| compound | system | functional | remark | energy of a hydroxyl group with two neighbouring trapped electrons, referenced to the hydride (net charge -1) [eV] |
|---|---|---|---|---|
| H_i in a-In-Zn-O (In:Zn = 5:1) | mean over sites | HISS | a learned potential made the glass; not checked against measurements; some of its traps are shallow in r2SCAN, and may ionise in a larger cell | -0.35 |